Computed values

DFT (PBE) predicts that zinc-blende niobium(III) nitride has a formation energy of -0.74 eV atom⁻¹. Experimentally, NbN (ε, hexagonal, P63/mmc) has a formation enthalpy of -234 kJ/mol. DFT (PBE) predicts that V2Ni [Fm-3m] has a formation energy of 0.46 eV atom⁻¹. PET-OMat-S (machine-learned potential) gives Ta6BSi2 [P-62m, hexagonal] a formation energy of -0.50 eV atom⁻¹. PBE+U gives intermetallic GdCrBi3 [Pbcm, orthorhombic] a formation energy of -0.19 eV atom⁻¹. PET-OMat-S (machine-learned potential) predicts that InAl2SbAs2 [Imm2, orthorhombic] has a formation energy of -0.28 eV atom⁻¹. r2SCAN meta-GGA gives the rubidium silver iodide RbAgI2 [P-3m1, trigonal] (remark: doubtful: it includes the strain energy of another functional's geometry) a formation energy of -1.05 eV atom⁻¹. MACE-MPA-0 (machine-learned potential) gives Pb2CdSn3Te6 [P4/mmm] a formation energy of -0.35 eV atom⁻¹. DFT (PBE) gives the molybdenum tin selenide MoSnSe4 [Imma, orthorhombic] a formation energy of -0.34 eV atom⁻¹. MACE-MPA-0 (machine-learned potential) predicts that intermetallic TaTiCo6 [P-6m2, hexagonal] has a formation energy of -0.22 eV atom⁻¹. DFT (PBE) predicts that BaMgOTe [R3m, rhombohedral] has a formation energy of -1.52 eV atom⁻¹. PW91 predicts that the hafnium tungsten oxide HfWO5 [I4mm, tetragonal] (remark: doubtful: it includes the strain energy of another functional's geometry) has a formation energy of -2.71 eV atom⁻¹. DFT (PBE) gives intermetallic Ta6GaPb [Pm-3, cubic] a formation energy of 0.12 eV atom⁻¹. vdW-DF gives TiCuSb [P63/mmc] (remark: doubtful: it includes the strain energy of another functional's geometry) a formation energy of -0.02 eV atom⁻¹. DFT (PBEsol) gives V2GeO [Cmmm, orthorhombic] a formation energy of -0.84 eV atom⁻¹. DFT (PBEsol) gives ScNi6C2Te2 [Pm, monoclinic] a formation energy of -0.06 eV atom⁻¹. r2SCAN meta-GGA predicts that BaSrHfSnO6 [P4/n, tetragonal] has a formation energy of -3.14 eV atom⁻¹. vdW-DF-cx predicts that FeCoMnNi [Pmmm] (remark: not the ground state) has a formation energy of 0.04 eV atom⁻¹. WC gives Nb2CN [P-3m1, trigonal] (P-3m1 order with 8% unlike pairs) (remark: doubtful: it includes the strain energy of another functional's geometry) a formation energy of -0.94 eV atom⁻¹. DFT (PBE) gives intermetallic Dy2V12Co5 [R-3m, rhombohedral] a formation energy of 0.08 eV atom⁻¹. SevenNet-l3i5 (machine-learned potential) gives intermetallic AgCu3Ni2Sn2 [Pm, monoclinic] a formation energy of -0.03 eV atom⁻¹. DFT (PBE) predicts that Li4SrS2Br2 [P4/mmm, tetragonal] has a formation energy of -1.55 eV atom⁻¹. DFT-LDA gives PbGeO2 [P4/nmm, tetragonal] (remark: doubtful: it includes the strain energy of another functional's geometry) a formation energy of -1.30 eV atom⁻¹. DFT (PBE) gives Co2P [Fm-3m] a formation energy of -0.58 eV atom⁻¹. As measured, Co2P (Pnma) has a formation enthalpy of -196 kJ/mol (298 K). DFT (PBE) gives the molybdenum carbide MoC2 [P6_222, hexagonal] a formation energy of 1.18 eV atom⁻¹.